{"compound": "MgTi2O5 (magnesium dititanate)", "space_group": "C2/c", "method": "r2SCAN", "isochoric specific heat at 298 K [J/(g K)]": 0.729}
{"compound": "Fe1 La1 O6 Sn1 Sr1", "space_group": "Pc", "method": "r2SCAN+U", "isochoric specific heat at 298 K [J/(g K)]": 0.408}
{"compound": "Ba1 Br2 H6 N2", "space_group": "R-3m", "method": "r2SCAN+rVV10", "isochoric specific heat at 298 K [J/(g K)]": 0.484}
{"compound": "CuF3 (copper(III) fluoride)", "space_group": "P6322", "method": "r2SCAN", "isochoric specific heat at 298 K [J/(g K)]": 0.672}
{"compound": "F3 N1 Sr3", "space_group": "Pm-3m", "method": "r2SCAN", "isochoric specific heat at 298 K [J/(g K)]": 0.479}
{"compound": "LiInP2O7 (lithium indium diphosphate)", "space_group": "P21", "method": "r2SCAN", "isochoric specific heat at 298 K [J/(g K)]": 0.601}
{"compound": "Al1 Cu1 Ge1 S4", "space_group": "I-4", "method": "r2SCAN", "isochoric specific heat at 298 K [J/(g K)]": 0.522}
{"compound": "Zn2TeSe", "space_group": "I-42d", "method": "r2SCAN+rVV10", "isochoric specific heat at 298 K [J/(g K)]": 0.283}